Computed values

formula & space group & system & functional & remark & ρ(300 K) [micro-ohm cm] \\
\hline
NbRuSi & F-43m, #216 & keeping the VRuSi lattice & DFT (r2SCAN) & doubtful & 60.6 \\